DFT results

With DFT-PBEsol, we obtain for TaSi2C3 [P6_3mc, No. 186] (remark: without LO-TO splitting) a top zone-centre optical mode of 799 1/cm.
Calculations on intermetallic NiCuBi2 [P-3m1, No. 164] with HISS (remark: without LO-TO splitting) yield a top zone-centre optical mode of 190 1/cm.
With DFT (r2SCAN), we obtain for CSi3 [P-6m2, No. 187] (ε_biax = +2.25% in the (0001) plane) (remark: without LO-TO splitting) a top zone-centre optical mode of 749 1/cm.
Calculations on YAlO3 [R-3c] with DFT-PBEsol (remark: without LO-TO splitting) yield a top zone-centre optical mode of 760 1/cm.